Computed values

## CsCl-type AuCd, (110) in-plane biaxial strain of -0.5%
GGA-PBEsol results
electronic density of states near the Fermi level (within about 0.2 eV): 0.241 states/eV per atom
mean magnitude of the group velocity on the Fermi surface: 15.18 10⁵ m/s
strain-induced change in total energy: 0.580 meV/atom
⟨σ<sub>∥</sub>⟩ (tension positive): -0.892 GPa

## tetragonal Mg<sub>2</sub>HgZnS<sub>4</sub> (space group #99)
r²SCAN results
remark: doubtful: it relaxed to a cell whose proportions differ from the given one's by over 8%
electronic density of states near the Fermi level (within about 0.2 eV): 0.073 states/eV per atom

## orthorhombic ScVSiGe (space group #26)
GGA-PBE results
electronic density of states near the Fermi level (within about 0.2 eV): 0.401 states/eV per atom

## VMnNiGe (space group F-43m), at 16 GPa
GGA-PBE results
electronic density of states near the Fermi level (within about 0.2 eV): 0.784 states/eV per atom
mean magnitude of the group velocity on the Fermi surface: 1.592 10⁵ m/s
spin polarisation of the electronic states near the Fermi level: 20.15 %
largest local spin magnetic moment μ<sub>spin</sub>: 0.585 μ_B

## monoclinic Co<sub>3</sub>Cu<sub>2</sub> (space group #12), (100) in-plane biaxial strain of +1.6%
GGA-PBEsol results
electronic density of states near the Fermi level (within about 0.2 eV): 1.030 states/eV per atom
spin polarisation of the electronic states near the Fermi level: -68.45 %
largest local spin magnetic moment μ<sub>spin</sub>: 1.633 μ_B
strain-induced change in total energy: 3.236 meV/atom
⟨σ<sub>∥</sub>⟩ (tension positive): 3.321 GPa

## TiZrN2 (space group P-6m2)
r²SCAN results
electronic density of states near the Fermi level (within about 0.2 eV): 0.277 states/eV per atom
mean magnitude of the group velocity on the Fermi surface: 4.167 10⁵ m/s

## TaMoS3Se (space group P3m1)
rev-vdW-DF2 results
electronic density of states near the Fermi level (within about 0.2 eV): 0.418 states/eV per atom

## tetragonal BaFe<sub>2</sub>PbO<sub>6</sub> (space group #123), (001) in-plane biaxial strain of -2.4%
r²SCAN results
electronic density of states near the Fermi level (within about 0.2 eV): 0.187 states/eV per atom
spin polarisation of the electronic states near the Fermi level: 13.44 %
largest local spin magnetic moment μ<sub>spin</sub>: 3.271 μ_B

## PtGe3Se2Te2 (space group C2/m)
PW91 results
electronic density of states near the Fermi level (within about 0.2 eV): 0.434 states/eV per atom

## rhombohedral SnSiGe<sub>2</sub> (space group #160), under uniaxial strain of +1.2% in the [0001] direction
LDA results
electronic density of states near the Fermi level (within about 0.2 eV): 0.074 states/eV per atom

## rhombohedral HfZrC<sub>2</sub> (space group #166)
r²SCAN results
electronic density of states near the Fermi level (within about 0.2 eV): 0.131 states/eV per atom

## rhombohedral TiAl<sub>3</sub>O<sub>6</sub> (space group #146), (0001) in-plane biaxial strain of +0.75%
GGA-PBEsol results
electronic density of states near the Fermi level (within about 0.2 eV): 0.491 states/eV per atom
spin polarisation of the electronic states near the Fermi level: 100 %
largest local spin magnetic moment μ<sub>spin</sub>: 0.771 μ_B
strain-induced change in total energy: 1.467 meV/atom
⟨σ<sub>∥</sub>⟩ (tension positive): 3.639 GPa

## rhombohedral MnPd (space group #166)
LDA (VWN) results
remark: not the ground state
electronic density of states near the Fermi level (within about 0.2 eV): 0.769 states/eV per atom
mean magnitude of the group velocity on the Fermi surface: 4.547 10⁵ m/s
spin polarisation of the electronic states near the Fermi level: -51.70 %
largest local spin magnetic moment μ<sub>spin</sub>: 3.758 μ_B
lab value: MnPd (CuAuI type, P4/mmm): ordered moment = 4.4 μB (for Mn, 298 K, neutron diffraction)

## Y2Ni3PCl (space group R3m)
GGA-PBE results
electronic density of states near the Fermi level (within about 0.2 eV): 0.504 states/eV per atom

## MnP-type FeAs (space group Pnma), -2.4% biaxial strain in the (010) plane
WC results
remark: doubtful
electronic density of states near the Fermi level (within about 0.2 eV): 0.448 states/eV per atom

## bcc tantalum
GGA-PBEsol results
electronic density of states near the Fermi level (within about 0.2 eV): 1.278 states/eV per atom
mean magnitude of the group velocity on the Fermi surface: 6.280 10⁵ m/s

## VNbC2 (space group P-6m2)
LDA results
electronic density of states near the Fermi level (within about 0.2 eV): 0.490 states/eV per atom
mean magnitude of the group velocity on the Fermi surface: 4.330 10⁵ m/s

## tetragonal tantalum disilicide (TaSi<sub>2</sub>) (space group #139)
LDA results
electronic density of states near the Fermi level (within about 0.2 eV): 0.288 states/eV per atom
mean magnitude of the group velocity on the Fermi surface: 7.341 10⁵ m/s

## trigonal NbReSe<sub>2</sub>Te<sub>2</sub> (space group #156)
vdW-DF-cx results
electronic density of states near the Fermi level (within about 0.2 eV): 0.804 states/eV per atom

## orthorhombic FePtPdNi (space group #47), (010) in-plane biaxial strain of -1.5%
GGA-PBEsol results
electronic density of states near the Fermi level (within about 0.2 eV): 0.905 states/eV per atom
mean magnitude of the group velocity on the Fermi surface: 3.151 10⁵ m/s
spin polarisation of the electronic states near the Fermi level: -52.87 %
largest local spin magnetic moment μ<sub>spin</sub>: 3.112 μ_B
strain-induced change in total energy: 5.699 meV/atom
⟨σ<sub>∥</sub>⟩ (tension positive): -4.691 GPa

## tetragonal SrAl<sub>4</sub> (space group #139)
PW91 results
electronic density of states near the Fermi level (within about 0.2 eV): 0.252 states/eV per atom

## monoclinic AuGaSSe (space group #8), (001) in-plane biaxial strain of +1%
PBEsol+D3(BJ) results
remark: doubtful
electronic density of states near the Fermi level (within about 0.2 eV): 0.153 states/eV per atom

## body-centered tetragonal tin (space group #139)
r²SCAN results
electronic density of states near the Fermi level (within about 0.2 eV): 0.516 states/eV per atom
mean magnitude of the group velocity on the Fermi surface: 15.71 10⁵ m/s
polycrystalline shear modulus in the Voigt-Reuss-Hill approximation: 10.94 GPa
Hill Young's modulus E<sub>H</sub>: 30.63 GPa
elastic constant C<sub>11</sub>: 60.44 GPa
elastic constant C<sub>12</sub>: 39.40 GPa
lab value: Sn (I41/amd): shear modulus = 20.8 GPa, Young's modulus = 55 GPa (298 K)

## rhombohedral AgAu<sub>3</sub>Se<sub>2</sub> (space group #166)
r²SCAN results
electronic density of states near the Fermi level (within about 0.2 eV): 0.456 states/eV per atom

## rhombohedral SnSSe (space group #160)
LDA results
remark: doubtful: it relaxed to a cell whose proportions differ from the given one's by over 8%
electronic density of states near the Fermi level (within about 0.2 eV): 0.299 states/eV per atom
mean magnitude of the group velocity on the Fermi surface: 5.695 10⁵ m/s

## SrO2 (space group Fm-3m), at 4 GPa
LDA results
remark: doubtful: a missing or small moment may come from starting with too little spin, or none
electronic density of states near the Fermi level (within about 0.2 eV): 2.356 states/eV per atom
mean magnitude of the group velocity on the Fermi surface: 1.656 10⁵ m/s
enthalpy relative to the I4/mmm phase: 894.4 meV/atom

## cubic Li<sub>3</sub>Cd (space group #225), using the Li<sub>3</sub>Pt cell parameters
GGA-PBEsol results
electronic density of states near the Fermi level (within about 0.2 eV): 0.380 states/eV per atom
mean magnitude of the group velocity on the Fermi surface: 8.495 10⁵ m/s

## tetragonal LaRu<sub>2</sub>P<sub>2</sub> (space group #139)
RPBE results
electronic density of states near the Fermi level (within about 0.2 eV): 0.560 states/eV per atom

## tetragonal LaGaAs (space group #119), (100) in-plane biaxial strain of -1%
PBE+D3(BJ) results
electronic density of states near the Fermi level (within about 0.2 eV): 0.289 states/eV per atom
strain-induced change in total energy: 0.955 meV/atom
⟨σ<sub>∥</sub>⟩ (tension positive): -0.810 GPa

## L12 PdCu<sub>3</sub> (space group #221)
WC+SOC results
electronic density of states near the Fermi level (within about 0.2 eV): 0.381 states/eV per atom

## orthorhombic CoPtPdRu (space group #47)
GGA-PBE results
electronic density of states near the Fermi level (within about 0.2 eV): 1.447 states/eV per atom
mean magnitude of the group velocity on the Fermi surface: 3.044 10⁵ m/s
spin polarisation of the electronic states near the Fermi level: -14.84 %
largest local spin magnetic moment μ<sub>spin</sub>: 1.907 μ_B

## rhombohedral Nb<sub>3</sub>Mo<sub>3</sub>Al<sub>2</sub> (space group #155), (0001) in-plane biaxial strain of -1%
revPBE results
electronic density of states near the Fermi level (within about 0.2 eV): 1.009 states/eV per atom
strain-induced change in total energy: 3.171 meV/atom
⟨σ<sub>∥</sub>⟩ (tension positive): -2.971 GPa